DFT results

1. Ta5Ga3 (space group I4/mcm): r2SCAN calculated band gap with spin-orbit coupling 0.00 eV
2. Y2CoIr4Si3 (space group P-4m2): r2SCAN nearest neighbours (Ir–Si) 2.36 Å, nearest neighbours (Co–Ir) 2.42 Å, nearest neighbours (Y–Ir) 3.11 Å
3. KHfH2Cl8 (space group P-1): HSE06 calculated least direct gap 1.99 eV, calculated band gap with spin-orbit coupling 1.94 eV
4. Mo2Co6P3 (space group Pmmn): r2SCAN volume 11 Å³/atom